Calculated properties

InCuO (P-42m) by PW91 → electronic density of states near the Fermi level (within about 0.4 eV) 0.410 states/eV per atom
Mo3ReS8 (Pmm2), -3% uniaxial strain along [100] by GFN1-xTB (tight binding) (remark: doubtful: it relaxed to a cell whose proportions differ from the given one's by over 8%) → electronic density of states near the Fermi level (within about 0.4 eV) 0.241 states/eV per atom, E_strained − E_unstrained 5.775 meV per atom, axial stress under uniaxial loading (tensile positive) -3.395 GPa
Na9Ga4 (Cmcm, no. 63), -1.5% equibiaxial strain in (001) by DFT-r2SCAN (remark: doubtful) → electronic density of states near the Fermi level (within about 0.4 eV) 0.391 states/eV per atom
ReWMoO9 (P2/m, no. 10), keeping the CrWMoO9 lattice by DFT-PBEsol → electronic density of states near the Fermi level (within about 0.4 eV) 0.122 states/eV per atom
delta-LiV2O5 (Cmcm, no. 63) by DFT (LDA) → electronic density of states near the Fermi level (within about 0.4 eV) 0.253 states/eV per atom
TaNbCN (Cm), -3.6% uniaxial strain along [010] by DFT-PBEsol → electronic density of states near the Fermi level (within about 0.4 eV) 0.374 states/eV per atom, E_strained − E_unstrained 23.01 meV per atom, axial stress under uniaxial loading (tensile positive) -19.64 GPa
Si2GeSn (Cm, no. 8) by DFT (LDA) → electronic density of states near the Fermi level (within about 0.4 eV) 0.125 states/eV per atom
Ni2AgIn (P-6m2, no. 187) by DFT (LDA) → electronic density of states near the Fermi level (within about 0.4 eV) 0.735 states/eV per atom